compound; method; remark; result
one H2O molecule on free-standing monolayer 1H-MoS2, one-ring hole (three Mo plus three S columns); rev-vdW-DF2 on r²SCAN+rVV10 geometries; "r2SCAN+rVV10 missed its lab check on the few such cases measured; the empty sheet may be in a higher spin state; the gas bonds to the opening on its way, and may stay there; the molecule can also react with the sheet; partly strain, at r2SCAN+rVV10's lattice constant; only a gas that has settled in a well meets a barrier"; potential energy at the permeation saddle point relative to infinite gas–sheet separation -1.52 eV
one N2 molecule on free-standing graphene with a divacancy; r²SCAN+rVV10; "r2SCAN+rVV10 missed its lab check on the few such cases measured; bonds of the sheet break open; the gas bonds to the opening on its way, and may stay there; the molecule splits and forms again on the way; the molecule can also react with the sheet"; "potential energy at the permeation saddle point relative to infinite gas–sheet separation 2.73 eV; permeation barrier from the physisorbed state 2.87 eV"